Compound	Space group	System	Theory	Remark	Surface energy [J/m2]	measured
WC-type TaC (11-20) surface	-	7.6 Å film	PET-OMat-S (machine-learned potential)	-	2.33	TaC (phase not stated): mean surface energy = 1.29 J/m² (1373 K)
tetragonal ThCu2Si2 (100) surface	I4/mmm	8.2 Å film	GGA-PBEsol	-	1.84	-
hexagonal CoCu (11-20) surface	P-6m2	7.4 Å film	PET-OMat-S (machine-learned potential)	-	1.96	-
tetragonal Ti2CN (110) surface	P4/mmm	8.6 Å film	MACE-MPA-0 (machine-learned potential)	-	1.96	-
hexagonal Ag3Cd (0001) surface	P6_3/mmc	9.5 Å film	GGA-PBEsol	-	0.95	-
trigonal Fe2Ni (0001) surface	P-3m1	12.3 Å film	GGA-PBE	-	2.18	-
orthorhombic W2MoSi6 (001) surface	C222	19.8 Å film	PET-OMat-S+D3(BJ) (machine-learned potential)	-	2.44	-
α-LiAlO2 (11-20) surface	-	8.5 Å film	MACE-MPA-0 (machine-learned potential)	-	1.88	-
Pb3S2Se	C2/m	(100) surface, 6.4 Å film	GGA-PBEsol	doubtful: it includes the strain energy of another functional's geometry	0.66	-
K2ClBr	R-3m	(10-10) surface, 7.6 Å film	GGA-PBEsol	doubtful: it includes the strain energy of another functional's geometry	0.33	-
rhombohedral Al4P2AsSb (11-20) surface	R3m	8.0 Å film	PBE+D3(BJ)	doubtful: it includes the strain energy of another functional's geometry	0.86	-
TaW2	Fmmm	(001) surface, 6.8 Å film	GGA-PBE	doubtful: it includes the strain energy of another functional's geometry	3.44	-
Ti4CN3	R-3m	(11-20) surface, 6.0 Å film	PET-OMAD-S (machine-learned potential)	-	3.28	-
tetragonal ZrO2 (100) surface	P4_2/nmc	7.2 Å film	GGA-PBE	doubtful: it includes the strain energy of another functional's geometry	0.98	ZrO2 (tetragonal, P42/nmc): mean surface energy = 0.9 J/m² (nanostructure, surface enthalpy, nanocrystalline samples, area from XRD crystallite size, oxide melt solution calorimetry)
monoclinic MoRuNi (001) surface	C2/m	12.0 Å film	r²SCAN+rVV10	doubtful: it includes the strain energy of another functional's geometry	3.43	-
rhombohedral ordered Mg0.75Zn0.25O (11-20) surface	R-3m	7.6 Å film	PET-OMAD-S (machine-learned potential)	-	2.12	-
orthorhombic MgSiN2	Pna21	(100) surface, 5.3 Å film	GGA-PBE	-	1.70	-
CuAu3	Pm-3m	(111) surface, 6.9 Å film	EAM (force field)	-	1.26	-
trigonal Ba2TiNbS6 (10-10) surface	P-3m1	11.5 Å film	MACE-MPA-0 (machine-learned potential)	-	0.25	-
rhombohedral Bi (10-11) surface	-	14.8 Å film	GGA-PBE	-	0.33	Bi (phase not stated): mean surface energy = 0.5 J/m² (513 K)
FeB-type HfSi (010) surface	-	7.5 Å film	MS2	doubtful: it includes the strain energy of another functional's geometry	2.01	-
orthorhombic TiMnZnPb (110) surface	Pmm2	7.1 Å film	GGA-PBEsol	doubtful	0.80	-
monoclinic AlCu (100) surface	C2/m	17.3 Å film	GGA-PBEsol	doubtful: it includes the strain energy of another functional's geometry	1.09	-
VReSi4	C2/m	(100) surface, 15.4 Å film	PET-OMat-S (machine-learned potential)	-	2.24	-